First-principles data

Compound, Symmetry, Method, Result, expt.
ScCoSr₂AsO₃, No. 129, DFT (r2SCAN), T_Curie 32 K; mean-field ordering temperature 45 K; TCW 45 K, "Curie temperature 48 K (Sr2GaO3CuS type, polycrystal), Curie-Weiss temperature 78 K (polycrystal, Curie-Weiss fit)"
Ni4IrCu4, I4/mmm, DFT (r2SCAN), T_Curie 171 K; magnon stiffness 266 meV Å²; exchange stiffness A 2.8 pJ/m, -
Sc5Zn2Te, I4/mcm, DFT (r2SCAN), T_Curie 119 K; mean-field ordering temperature 131 K; TCW 131 K; magnon bandwidth 56 meV, -
Sc4FePt3, P4/mmm, DFT (r2SCAN), T_Curie 715 K; mean-field ordering temperature 974 K; TCW 974 K; magnon bandwidth 575 meV, -